{"compound": "Mo(110), with half a layer of O in threefold hollows (2×1)", "system": "surface Mo atom (bonded to 10 Mo, and to F of the adsorbate; 1.1 Å below the adsorbate-free surface's top heavy atom) beside reacted MoF6 (split into F4Mo (on Mo and O) and 2 × F (on Mo)), coverage 0.89 per nm²", "method": "r2SCAN ΔSCF on r2SCAN+rVV10 geometries", "remark": "its lab check passed, but had no case like this; other products may be lower", "Mo 3d5/2 XPS peak position on a Fermi-referenced binding-energy scale calibrated with one measured line [eV]": 228.07, "Mo 3d5/2 relative binding energy (substrate line set to zero) [eV]": 0.18, "initial-state Mo 3d5/2 chemical shift referenced to the substrate signal [eV]": 0.27, "Mo 3d5/2 XPS shift due to final-state effects, measured from the substrate's own peak [eV]": -0.09}